- monoclinic HfO2 (space group P21/c), C on O's site, charge +3, spin 1/2, on the O site with 3 Hf at a mean 2.08 Å, about C1 symmetry, nucleus: Hf with 7 O at 2.07 to 2.20 Å, 2.91 Å from the atom with the most spin: PBEsol on HSE06 geometries (remark: the isotropic part lacks core polarization) ¹⁷⁷Hf isotropic hyperfine parameter a_iso 16.4 MHz, ¹⁷⁷Hf dipolar HFC A_dip (A∥ = A_iso + 2A_dip) 2.04 MHz